Formula & Case & Method & Remark & Result \\
\hline
gaseous GaMe(OH) & name: hydroxo(methyl)gallium & ωB97X-D3(BJ) & - & Ga-C distance 1.993 Å; Ga-O distance 1.807 Å; C-Ga-O angle 113 degrees \\
initially clean Mo(110) after adsorption of 7.2 H atoms per nm² & reaction 1/2 H2(g) → H(surface), 0.84 nm² cell & r2SCAN+rVV10 & this method missed its lab check & mean reaction energy (from zero up to this coverage) -0.84 eV; mean reaction energy (from 4.8 per nm² up to this coverage) -0.86 eV \\
amorphous InGaZnO4 (cooled at 3 K/ps) & Ga atom (bonded to 4 O; 2.87 Å from the defect) at interstitial H (charge -1; as H on metal; nearest metals In at 1.8 Å, Ga at 2.7 Å, Zn at 2.9 Å, Ga at 2.9 Å and In at 2.9 Å) & HSE06 on r2SCAN geometries & such values missed their lab check; a learned potential made the glass; usually not the lowest form at this charge; includes a lasting rearrangement of the glass & quadrupole coupling C_Q of ⁷¹Ga 11.2 MHz \\
SiH$_{3}$Cl adsorbed on C49 TiSi$_{2}$(021) with Si termination (a < c < b setting) & - & rev-vdW-DF2 & - & zero-point energy change on adsorption 0.01 eV; net Bader charge on the adsorbate -0.17 e; work function change on adsorption (one adsorbate per 1.36 nm²) 0.19 eV; highest harmonic wavenumber of the adsorbate 2193 cm-1 \\
4H-SiC & interstitial Ar (Ar$_{\mathrm{i}}$) & HSE06 & the carriers may be the host's own; a lower state may be missing; a charge may not be stable; the host's gap may be too narrow; this method missed its lab check & transition level above valence band (+2/+1) 1.38 eV; transition level below conduction band (+2/+1) 1.76 eV; transition level above valence band (+1/0) 1.57 eV; transition level below conduction band (+1/0) 1.57 eV \\
amorphous Al$_{2}$O$_{3}$ with 7.2 OH per 100 Å² of surface & reaction O-H* + PCl3 → O-PCl2* + HCl, 1.11 nm² cell, gas at 10 Pa & transition-state theory on rev-vdW-DF2//r2SCAN+rVV10 & this method missed its lab check on sticking probabilities; a lower path may exist; includes a surface proton's move; one patch of a glass that a learned potential made; other bonds change too; the slab has a lower form & log10 of the net rate per site in s⁻¹, ignoring competing reactions (150 °C) -3.5; log10 of the net rate per site in s⁻¹, ignoring competing reactions (250 °C) -3.0; log10 of the net rate per site in s⁻¹, ignoring competing reactions (350 °C) -2.7; log10 of the net rate per site in s⁻¹, ignoring competing reactions (450 °C) -2.4 \\
amorphous SiO2 with 4.1 OH per nm² & reaction Mo(cht)(CO)3 → Mo(cht)(CO)2* + CO (Mo(cht)(CO)3 = tricarbonyl(cycloheptatriene)molybdenum) at a full inhibitor layer of bis(dimethylamino)dimethylsilane (bound by SiMe2(NMe2)2 + H* → SiC4H12N* + C2H7N; 2.1 per nm²), less one molecule per cell,, 1.45 nm² cell & r2SCAN+rVV10 & not checked against measurements; a lower path may exist; an unconfirmed saddle; one patch of a glass that a learned potential made; the reference layer relaxed to a lower form; the slab has a lower form & transition-state energy (relative to the separated reactants) 1.04 eV; activation barrier (from the adsorbed state) 1.84 eV; shift of the transition-state energy by the inhibitor (inhibited less uninhibited surface, each at its best site) 0.36 eV \\
Si & Si interstitial (Si$_{\mathrm{i}}$), charge +1, spin 1/2, about C3v symmetry, nucleus: Si with 5 Si at 2.35 to 2.52 Å, 2.52 Å from the atom with the most spin, mean of 3 alike & HSE06 & this charge is never the stable one & net spin on the atom (in its Voronoi cell) 0.033 electrons; net p spin on the atom (in its PAW sphere) -0.003 electrons; net d spin on the atom (in its PAW sphere) 0.007 electrons \\
amorphous indium gallium oxide with an atomic In:Ga ratio of 1:1 & In atom (bonded to 6 O at 2.07 to 2.30 Å), defect-free, quenched sample 2 & HSE06 on r2SCAN geometries & such values missed their lab check, which had only other elements; a learned potential made the glass & quadrupole coupling C_Q of ¹¹⁵In -284 MHz \\
gaseous Ti(C18H15As)Cl4 (C18H15As has SMILES c1ccc([As](c2ccccc2)c2ccccc2)cc1) & from the crystal with space group P21/c, 4 formula units per primitive cell & r2SCAN on an unrelaxed geometry taken from a crystal & - & energy of the S = 1 state relative to the S = 0 state 245 kJ/mol \\
(0001) face of beta-Si$_{3}$N$_{4}$ carrying 6.0 NH$_{2}$ sites and 6.0 NH sites per nm² & band of the scissor of NH2 bonded to Si (3 modes per cell) at the reacting site before the step N-H* + HfCp(NMe2)3 → N-Hf(C5H5)(NMe2)2* + HNMe2, 1.5 nm² cell & r2SCAN+rVV10 & not checked against measurements & infrared intensity (per cell, field normal to the surface) 92 km/mol \\
amorphous Ga$_{2}$O$_{3}$ & O atom (bonded to 3 Ga; 2.83 Å from the defect) (the lower in shift of 2 such) at an O vacancy holding one H (charge +1; as H on metal; the missing O was bonded to 3 Ga; nearest metals Ga at 1.8 Å, Ga at 2.0 Å, Ga at 2.9 Å, Ga at 3.0 Å and Ga at 3.4 Å) & r²SCAN & not checked against measurements; a learned potential made the glass; without the cell's charged background, about 0.2 eV higher per unit of positive charge; with the core hole its sign may differ & initial-state O 1s binding-energy shift (relative to its element's mean in the defect-free film) -0.12 eV; initial-state O 1s binding-energy shift (relative to the same atom without the defect) 0.07 eV \\
isolated ZnO(11$\bar{2}$0) slab of 6 cation planes built from the P6_3mc wurtzite phase & bare & one-shot HSE06 on r2SCAN+rVV10 orbitals and geometries & not checked against measurements; the k-mesh can miss a band edge & ionisation energy (mean of both faces) 7.32 eV; electron affinity (mean of both faces) 4.36 eV; calculated band gap (counting any surface states) 2.96 eV \\
S substituting for Co at the coincidence interface of Si-terminated CoSi2(111) with N-terminated WC-type TaN(0001) & one solute atom per 0.86 nm², matched at 7:12 surface cells, rotated by 10.9°, TaN strained by -2.2% and -2.2% & RPBE & the same calculation in r2SCAN missed its lab check; an idealized interface, with no sites tried inside the TaN; a lower structure may exist; the clean interface may be only metastable; the conductor would break within itself first; the fracture surfaces are metastable & Rice-Wang change in the work of separation per solute atom (negative if embrittling) (solute on the CoSi2 fracture surface) -1.20 eV \\
Si(OEt)4 adsorbed on TiN(111), with a full layer of O in the places of the next N, and H on one O in three & coverage 0.62 per nm², intact & r2SCAN+rVV10 & an idealized termination & net Bader charge on the adsorbate 0.03 e; work function change on adsorption -0.45 eV \\
adsorbed C$_{2}$H$_{4}$ on rutile TiO$_{2}$(110) after chlorination to 2.6 terminal plus 2.6 bridging Cl per nm² & coverage 0.87 per nm², intact & rev-vdW-DF2//r2SCAN+rVV10 & not checked against measurements; depends on the slab's thickness & adsorption energy (negative if bound) -0.43 eV \\
Al_Ga-H complex near the a-SiO$_{2}$/a-InGaZnO$_{4}$ interface & 2.6 Å into the amorphous InGaZnO4 from interface 1 & HSE06 & one site in one model; shallow levels aren't counted & stable charge across the gap of amorphous InGaZnO4 1 e \\
the gas-phase dissociative ionization e⁻ + SiF(NH2) → Si(NH2)⁺ + F + 2 e⁻ & - & r2SCAN-D4//ωB97X-D3(BJ) & not checked against measurements & thermochemical threshold energy at 0 K 13.24 eV \\
the second transition state in the aqueous cleavage of the Si-O bond of SiF2-O in the ring SiF2O(SiH2O)4 (a cluster model of SiO2) by water & 3 further explicit waters, in pure water, associative path; at this point: H transfer & B3LYP-D4/C-PCM & - & Si-O distance (bond to the leaving group) 1.658 Å; magnitude of the imaginary frequency 330 cm-1 \\
otherwise H-covered Si0.5Ge0.5(001)-2×1, strained to the lattice of Si (−2.0%) & reaction Si2H6(g) → SiH3* + SiH3* (dissociative adsorption) at the two atoms of one dimer (bare Ge and bare Ge), 2.36 nm² cell & RPBE//r2SCAN+rVV10 & not checked against measurements; one random arrangement of the alloy & adsorption energy before reaction (negative if bound) 0.33 eV; reaction energy (from the separated reactants to the product) -1.18 eV \\
amorphous oxide with a metal composition of In:Ga:Zn = 1:2:1 & Ga atom (bonded to 5 O; 2.47 Å from the defect) at interstitial H (charge -1; as a hydroxyl; nearest metals Ga at 2.5 Å, Ga at 2.6 Å, Ga at 2.6 Å, Ga at 2.6 Å and In at 2.6 Å) & r²SCAN & such values missed their lab check; a learned potential made the glass; metals trap two of the electrons, and in HSE06 such forms are almost never as stable as charge +1 & quadrupole coupling C_Q of ⁷¹Ga -20.7 MHz; field-gradient asymmetry η 0.41 \\
Ru + Hg system (two neutral atoms in free space) & lowest electronic state found, the interaction energy over the bare nuclei's repulsion & scalar-relativistic r2SCAN & not checked against measurements & screening function (0.4 Å apart) 0.0627; screening function (0.45 Å apart) 0.0491; screening function (0.5 Å apart) 0.0390; screening function (0.6 Å apart) 0.0258; screening function (0.7 Å apart) 0.0174; screening function (0.8 Å apart) 0.0117 \\
gas-phase dissociation TiCl2(NEt2) → TiCl2 + NEt2 & - & B2GP-PLYP-D3(BJ)//ωB97X-D3(BJ) & not checked against measurements & bond dissociation energy at 0 K 3.52 eV \\
the second intermediate in the aqueous cleavage of the Al-Sb bond of Al(OH)2(H2O)-SbH2 (a cluster model of AlSb) by H3PO4 & 3 further explicit waters, etchant at 1 mol/L, a path on which the metal first binds the new group; at this point: with the bond broken and a new group other than water on the metal & B3LYP-D4/C-PCM & - & Al-Sb distance (bond to the leaving group) 4.279 Å \\
the gas-phase dissociative electron attachment e⁻ + GaMe2I → GaMe2 + I⁻ & - & r2SCAN-D4//ωB97X-D3(BJ) & not checked against measurements & thermochemical threshold energy at 0 K 0.41 eV \\
the reaction CH3NHCHCH2* → CH3NHCCH2* + H* on Co/Si-terminated CoSi(100) & - & optB88-vdW//rev-vdW-DF2 & not checked against measurements & reaction energy (each species adsorbed separately) 0.46 eV \\
gas-phase dissociative attachment (e + BH$_{2}$(SiH$_{3}$) → SiH$_{3}$ + BH$_{2}$⁻) & - & CCSD(T)//ωB97X-D3(BJ) & not checked against measurements; a ground state's spin is unsure & thermochemical threshold energy at 0 K 3.39 eV \\
single F-for-O substitution in an amorphous oxide with cation composition In:Ga:Zn = 1:4:1 & at an O site originally bonded to Ga at 1.81 Å, Ga at 1.87 Å, Zn at 1.94 Å, Fermi level at the conduction band minimum, against ½F2 and ½O2 & r²SCAN & a learned potential made the glass; not checked against measurements; one site in one model & formation energy (charge +1) -0.39 eV; formation energy (charge -1) 1.14 eV \\
fcc Rh(111)/rocksalt TiN(001)/fcc Rh(111) heterostructure with a TiN thickness of 4 atomic planes & listed from the bottom up, matched at 16:11:16 surface cells, strained by up to 1.6%, each crystal's close-packed rows turned from the last one's by 4° then 4°, the two leads twinned & r2SCAN + Landauer transport & this method missed its lab check on sharp joins of pure metals; an idealized interface; it has moments that may be an artifact & specific resistance 2.54 fΩ m²; mean electron reflection probability 84.9 %; Landauer conductance per area 0.3350 ×10¹⁵ S/m² \\
gas-phase ligand exchange MoCp(CO)2(NO) + AlCl3 → MoCl(CO)2(NO) + AlCpCl2 & - & ωB97X-D3(BJ) & - & transition-state entropy at 298 K and 1 bar (relative to the separated reactants, singlet path, step 1 of 2) -190.5 J/(mol K); zero-point contribution to the transition-state enthalpy (relative to the separated reactants, singlet path, step 1 of 2) -0.5 kJ/mol \\
P21/c monoclinic phase of ZrO$_{2}$ with Co dopants at 9.38% of cation sites and charge-neutralizing O vacancies at 4.69% of sites & stress-free, one quasi-random Zr29Co3O61 cell & LDA & not checked against measurements & shortest edge of the pseudocubic cell 5.092 Å; middle edge of the pseudocubic cell 5.110 Å; longest edge of the pseudocubic cell 5.251 Å \\
reaction CCN* → CN* + C* on the Si-terminated tetragonal WSi$_{2}$(112) surface & - & r2SCAN+rVV10//rev-vdW-DF2 & not checked against measurements; the surface itself rearranges & reaction energy (each species adsorbed separately) 0.98 eV \\